- P42/nmc-phase HfO₂ with 6.25% Gd and 3.12% Ti cation substitution, compensated by vacancies on 1.56% of the O sites, σ = 0, single SQS configuration, Hf₂₉Gd₂TiO₆₃: r²SCAN+rVV10 (remark: this method missed its lab check) total energy relative to the ferroelectric orthorhombic phase (Pca21) 21.8 meV per formula unit
- monoclinic (P21/c) Hf0.5Zr0.5O2 with Al on 12.5% of the cation sites, Si on 6.25% of the cation sites and compensating vacancies on 3.12% of the O sites, stress-free, one quasi-random Hf13Zr13Al4Si2O62 cell: HSE06 on r²SCAN+rVV10 geometries (remark: not checked against measurements; the polar phase is strongly distorted) total energy relative to the ferroelectric orthorhombic phase (Pca21) -112.9 meV per formula unit
- W-substituted HfO₂ in the antipolar orthorhombic Pbca structure with 6.25% dopant and 3.12% compensating vacancies, both on the cation sublattice, σ = 0, single SQS configuration, Hf₂₉W₂O₆₄: LDA (remark: not checked against measurements) total energy relative to the ferroelectric orthorhombic phase (Pca21) -13.3 meV per formula unit
- antipolar orthorhombic (Pbca) HfO2 with Zr on 25% of the cation sites, with the dopants filling adjacent cation planes in turn, normal to the polar phase's a axis, Hf₂₄Zr₈O₆₄ supercell, zero stress: HSE06 on r²SCAN+rVV10 geometries (remark: not checked against measurements) total energy relative to the ferroelectric orthorhombic phase (Pca21) -11.9 meV per formula unit